{"compound": "ZrFeOs2B2", "space_group": "Cmmm", "method": "PBEsol", "density of states within about 0.4 eV of the Fermi level [states/eV per atom]": 0.705, "spin polarisation near the Fermi level [%]": -19.87, "highest zone-centre vibration of the computed cell [cm⁻¹]": 695.9, "largest spin moment on one atom [μB]": 1.254}
{"compound": "tetragonal Ti4CoCu3", "space_group": "No. 99", "method": "HSE06", "density of states within about 0.4 eV of the Fermi level [states/eV per atom]": 0.513}
{"compound": "tetragonal Pd9ZnBi2", "space_group": "No. 123", "system": "neutral Pd_Bi, 24-site supercell", "method": "rMS-RPBEl", "density of states within about 0.4 eV of the Fermi level [states/eV per atom]": 0.791}
{"compound": "hexagonal Nb2ZnAl3", "space_group": "No. 194", "system": "Ni_Zn, 1 of 6 replaced", "method": "HISS", "density of states within about 0.4 eV of the Fermi level [states/eV per atom]": 0.249}
{"compound": "2H-NbSe2", "space_group": "P63/mmc", "system": "Ge substituting for Se, 1 in 16", "method": "LDA", "remark": "doubtful: the cells may differ in a second way, such as a distortion that only some of them made, so their differences needn't come from the stated change", "density of states within about 0.4 eV of the Fermi level [states/eV per atom]": 0.628}
{"compound": "hexagonal Ni3InSn2", "space_group": "No. 191", "system": "neutral V_Sn, 36-site supercell", "method": "r2SCAN+SOC", "density of states within about 0.4 eV of the Fermi level [states/eV per atom]": 0.449}
{"compound": "Mo2CoNiGe2", "space_group": "Pmc21", "method": "OFR2", "density of states within about 0.4 eV of the Fermi level [states/eV per atom]": 0.800}
{"compound": "hexagonal Pd2Ni12Ge7", "space_group": "No. 174", "system": "neutral V_Pd (site 1 of 2), 42-site supercell", "method": "optB86b-vdW", "density of states within about 0.4 eV of the Fermi level [states/eV per atom]": 0.454}
{"compound": "trigonal CaCu2AsP", "space_group": "No. 156", "method": "vdW-DF3-opt1", "density of states within about 0.4 eV of the Fermi level [states/eV per atom]": 0.594}
{"compound": "orthorhombic Ba2MgAu4Ge3", "space_group": "No. 21", "system": "In_Ge (5-fold site), 1 of 9 replaced", "method": "HSE06", "density of states within about 0.4 eV of the Fermi level [states/eV per atom]": 0.366}
{"compound": "CoNi2Ir", "space_group": "P4/mmm", "method": "vdW-DF2", "density of states within about 0.4 eV of the Fermi level [states/eV per atom]": 1.367, "spin polarisation near the Fermi level [%]": -34.16, "largest spin moment on one atom [μB]": 1.724}
{"compound": "orthorhombic ScCu2Si", "space_group": "No. 63", "system": "neutral Si_Cu, 32-site supercell", "method": "r2SCAN+rVV10", "density of states within about 0.4 eV of the Fermi level [states/eV per atom]": 0.307}
{"compound": "Ta2Fe3Sn", "space_group": "P63/mmc", "system": "neutral Ta vacancy, 36-atom cell", "method": "PBEsol", "density of states within about 0.4 eV of the Fermi level [states/eV per atom]": 0.948, "spin polarisation near the Fermi level [%]": -0.42, "net spin moment of the cell [μB]": 25.93, "largest spin moment on one atom [μB]": 1.596}
{"compound": "Sr5Si2Bi", "space_group": "I4/mcm", "system": "neutral Si vacancy, 32-atom cell", "method": "r2SCAN", "density of states within about 0.4 eV of the Fermi level [states/eV per atom]": 0.399}
{"compound": "trigonal Ca3LaZn8", "space_group": "No. 143", "system": "neutral V_Ca (next to 3 Ca, 1 La and 12 Zn), 36-site supercell", "method": "r2SCAN", "density of states within about 0.4 eV of the Fermi level [states/eV per atom]": 0.454}
{"compound": "MgScIr4Ga2", "space_group": "P4/mmm", "system": "Sn substituting for Ga (site 2 of 2), 12.5% Sn", "method": "LDA", "density of states within about 0.4 eV of the Fermi level [states/eV per atom]": 0.184}
{"compound": "monoclinic Sr3Au2Al7", "space_group": "No. 12", "system": "Hg_Al (7-fold site), 1 of 21 replaced", "method": "HSEsol", "density of states within about 0.4 eV of the Fermi level [states/eV per atom]": 0.356}
{"compound": "MnAl12", "space_group": "Im-3", "system": "Li substituting for Mn, 1 in 4", "method": "rSCAN", "density of states within about 0.4 eV of the Fermi level [states/eV per atom]": 0.332}
{"compound": "monoclinic NiAgS4", "space_group": "No. 13", "system": "neutral V_Ag, 24-site supercell", "method": "PBEsol", "density of states within about 0.4 eV of the Fermi level [states/eV per atom]": 0.575}
{"compound": "orthorhombic Y6Au5Sn", "space_group": "No. 65", "method": "LDA", "density of states within about 0.4 eV of the Fermi level [states/eV per atom]": 0.757}
{"compound": "cubic Fe11Si5", "space_group": "No. 221", "system": "Pb_Fe (next to 8 Fe), 1 of 22 replaced", "method": "r2SCAN", "density of states within about 0.4 eV of the Fermi level [states/eV per atom]": 0.656, "spin polarisation near the Fermi level [%]": 10.06, "net spin moment of the cell [μB]": 23.12, "largest spin moment on one atom [μB]": 2.937}
{"compound": "tetragonal CrPd12Bi3", "space_group": "No. 123", "system": "neutral V_Pd (site 1 of 5), 32-site supercell", "method": "PBEsol", "density of states within about 0.4 eV of the Fermi level [states/eV per atom]": 0.665, "spin polarisation near the Fermi level [%]": 30.17, "net spin moment of the cell [μB]": 7.399, "largest spin moment on one atom [μB]": 3.084}
{"compound": "K3ZnF6", "space_group": "I4/m", "system": "neutral F interstitial, 30-atom cell", "method": "HISS", "density of states within about 0.4 eV of the Fermi level [states/eV per atom]": 0.336}
{"compound": "monoclinic CaY2ZrAs4", "space_group": "No. 10", "system": "Se_As (next to 1 Ca, 3 Y and 2 Zr), 1 of 16 replaced", "method": "PBEsol", "density of states within about 0.4 eV of the Fermi level [states/eV per atom]": 0.182}